Computed values

triclinic Ag3CuS8Si2Zn2 (P1) by PBEsol -> hole mass (harmonic mean over directions) 0.706 m_e
trigonal Al2LaO6Y (P-3m1) by r2SCAN -> hole mass (harmonic mean over directions) 1.773 m_e, median energy of the optical transitions 10.56 eV
monoclinic C16H28CuN2O2 (C2/c), -0.75% biaxial strain in the (100) plane by r2SCAN+D4 (remark: doubtful) -> hole mass (harmonic mean over directions) 5.921 m_e
trigonal AsGa3In3P5 (P3m1) by PBEsol -> hole mass (harmonic mean over directions) 0.137 m_e, shear modulus (Hill average) 38.58 GPa, Young's modulus (Hill average) 98.06 GPa, elastic constant C11 127.8 GPa, elastic constant C12 44.41 GPa
Li2MoO4 (Fd-3m) by r2SCAN (remark: doubtful) -> hole mass (harmonic mean over directions) 1.897 m_e
monoclinic C5H5ClIN (P21/m) by rVV10 (remark: doubtful) -> hole mass (harmonic mean over directions) 2.909 m_e
Sc2Bi2Sb2Se9 (Cm) by optB88-vdW -> hole mass (harmonic mean over directions) 0.368 m_e
tetragonal C4CoHgN4Se4 (I-4) by r2SCAN (remark: doubtful) -> hole mass (harmonic mean over directions) 1.812 m_e
YLuLa2O6 (P-3m1) by LDA (remark: doubtful) -> hole mass (harmonic mean over directions) 3.999 m_e
Pb3ZrTiSnO9 (Cm) by r2SCAN -> hole mass (harmonic mean over directions) 0.732 m_e
ZrPt3S8 (P-3m1) by PBEsol (remark: doubtful: the gap is so narrow that the bands may be inverted) -> hole mass (harmonic mean over directions) 1.207 m_e
monoclinic Cl2Cs2F4Hf (C2/m) by r2SCAN (remark: doubtful) -> hole mass (harmonic mean over directions) 3.350 m_e
trigonal As2LaNa3 (P-3m1) by PBEsol -> hole mass (harmonic mean over directions) 0.654 m_e, shear modulus (Hill average) 27.39 GPa, Young's modulus (Hill average) 67.16 GPa, elastic constant C11 89.98 GPa, elastic constant C12 27.37 GPa
hexagonal MoSe6W2 (P-6m2), at 1 GPa by mTASK -> hole mass (harmonic mean over directions) 0.834 m_e
orthorhombic As3CdCsMg3 (Pmm2) by EV93 -> hole mass (harmonic mean over directions) 0.486 m_e
monoclinic CdNa2SSe3Sn (Cm) by HSE06 (remark: doubtful) -> hole mass (harmonic mean over directions) 1.371 m_e